Calculated properties

Calculations on an O atom (bonded to 2 In and 2 Zn; 2.62 Å from the defect) at interstitial H (charge -1; as H on metal; nearest metals Zn at 1.9 Å, In at 2.0 Å, Zn at 2.1 Å, Zn at 2.8 Å and In at 3.3 Å) in amorphous In-Zn-O with In:Zn = 2:1 with r2SCAN (remark: such values missed their lab check; a learned potential made the glass; usually not the lowest form at this charge) yield a C_Q(¹⁷O) of 2.45 MHz and a quadrupolar asymmetry parameter η_Q of 0.54.
With r2SCAN, we obtain for an O atom (bonded to 3 In and 1 Ga; 3.12 Å from the defect) at an O vacancy holding one H (charge -1; as H on metal; the missing O was bonded to 3 In and 1 Ga; nearest metals Ga at 1.8 Å, In at 2.2 Å, In at 2.4 Å, In at 2.5 Å and Ga at 3.4 Å) in In-Ga-Zn oxide (amorphous, 2:1:2 metal atomic ratio) (remark: such values missed their lab check; a learned potential made the glass; it may ionize in a larger cell; metals trap two of the electrons, and in HSE06 such forms are almost never as stable as charge +1) a C_Q(¹⁷O) of -2.11 MHz and a quadrupolar asymmetry parameter η_Q of 0.71.
Calculations on an O atom (bonded to 2 Ga and 1 Zn at 1.83 to 1.96 Å) in amorphous Ga-Zn-O with Ga:Zn = 1:1 (quenched sample no. 8, free of defects) with r2SCAN with semicore states (remark: such values missed their lab check; a learned potential made the glass; the sign means little, as η is near 1) yield a C_Q(¹⁷O) of 4.71 MHz.
With LAK on r2SCAN geometries, we obtain for an O atom (bonded to 2 Ga and 1 Zn; 3.52 Å from the defect) at interstitial H (charge +1; as a hydroxyl; nearest metals Ga at 2.4 Å, Zn at 2.5 Å, Ga at 2.8 Å, Zn at 2.9 Å and Ga at 3.1 Å) in In-Ga-Zn oxide (amorphous, 3:2:1 metal atomic ratio) (remark: such values missed their lab check; a learned potential made the glass) a C_Q(¹⁷O) of 5.37 MHz.